Simulation summary

Formula & Symmetry & Method & Result & expt. \\
\hline
HoAu4 & Pnma & DFT-PBE & density ρ 16.18 g/cm3; energy above the lowest-energy combination of other phases 18 meV atom⁻¹; D(E$_F$) 0.35 per eV per atom & - \\
4H-aluminum nitride & - & DFT (r2SCAN) & density ρ 3.27 g/cm3; energy above the lowest-energy combination of other phases 13 meV atom⁻¹; cohesive energy 5.81 eV per atom & AlN (hexagonal, P63mc): cohesive energy = 5.8 eV per atom (atomization energy from thermochemical data at 298 K); AlN (wurtzite, P63mc): density = 3.26 g/cm³ (300 K) \\
MnBaLiO$_3$ & Immm & r2SCAN+U & density ρ 4.56 g/cm3 & - \\
PbZn$_3$Rh$_2$Mg$_2$ & P6$_3$/mmc & DFT (r2SCAN) & density ρ 8.28 g/cm3; cohesive energy 2.90 eV per atom; D(E$_F$) 0.39 per eV per atom & - \\